DFT results

| crystal | symmetry | system | functional | result | lab value |
|---|---|---|---|---|---|
| Cd2HgSSe2 | I-4m2 | (100) surface, 4.3 Å film | LDA | electron affinity 4.3 eV | - |
| monoclinic ordered Ta1.5Nb1.5S4 | Pm, monoclinic | - | PBEsol | volume 19 Å³ per atom | - |
| tetragonal ZnCaBa | I4mm, tetragonal | (110)-oriented surface, 13.6 Å slab | LDA | density of states within about 0.2 eV of the Fermi level 0.864 states/eV per atom | - |
| scheelite-type WBaO4 | I41/a, tetragonal | Pb_W defect, 25% Pb doping | DSH | computed gap between filled and empty levels 4.074 eV; net spin moment of the cell 2 μB; largest spin moment on one atom 0.879 μB | - |
| tetragonal Co2EuP2 | I4/mmm, tetragonal | Ru_Co defect, 1-in-10 replacement | PBEsol | lattice constant a 3.817 Å; lattice constant c 9.751 Å; mean distance from the doped site to its 4 nearest neighbours 2.293 Å; change in volume per atom 1.523 % | - |
| NiIrSrSb2 | - | (100)-cut slab, slab thickness of about 11 Å, indexed in the ordered cell, Ir atoms nearest the surface replaced with Rh | HSE06 | computed band gap 0.0 eV | - |
| monoclinic Ti6C5F | C2/m, monoclinic | N_C defect (site 2 of 3), 1-in-20 replacement | SevenNet-l3i5 (machine-learned potential) | substitution energy -1.9 eV | - |
| chalcopyrite CdGeP2 | I-42d | Si substituting for Cd, 1 in 10 | DSH | computed widest gap near the Fermi level 1.110 eV | undoped CdGeP2 (I-42d): band gap = 1.8 eV |
| TiNi2Al5 | I4/mmm | neutral C interstitial, 32-atom cell | PBEsol | density of states within about 0.4 eV of the Fermi level 0.322 states/eV per atom | - |
| monoclinic ordered ZrSe0.5TeS0.5 | Cm, monoclinic | - | r²SCAN+D3(BJ) | mean distance from Te to its 3 nearest neighbours 2.915 Å; mean distance from S to its 3 nearest neighbours 2.550 Å | - |
| Pd5Ni7 | - | (100) film, about 12 Å thick ({10-12} on the underlying hexagonal axes), with Pt for the outermost Pd | PBEsol | density of states within about 0.2 eV of the Fermi level 1.697 states/eV per atom; spin polarisation near the Fermi level -75.78 %; largest spin moment on one atom 0.882 μB | - |
| monoclinic Nb2ZrMgO8 | C2, monoclinic | Mg_Nb^0 defect (site 1 of 2), 24-site supercell | PBEsol | computed widest gap near the Fermi level 2.433 eV; computed gap between filled and empty levels 0.000 eV | - |
| orthorhombic ordered Ni5Al0.5In2.5 | Immm, orthorhombic | - | r²SCAN | volume 14 Å³ per atom | - |
| cubic CuSbF6 | Fm-3m, cubic | Va_F^0 defect, 32-site supercell | HSE06 | density of states within about 0.4 eV of the Fermi level 0.071 states/eV per atom; spin polarisation near the Fermi level -87.53 %; net spin moment of the cell 1 μB; largest spin moment on one atom 0.590 μB | - |
| CsRbTlBi | Imm2 | (010) surface, 9.4 Å film | HSE06 | computed band gap 0.2 eV | - |
| trigonal AlIn2As3 | P-3m1, trigonal | Al_As^0 defect (next to 6 In), 24-site supercell | mBEEF | density of states within about 0.4 eV of the Fermi level 0.393 states/eV per atom | - |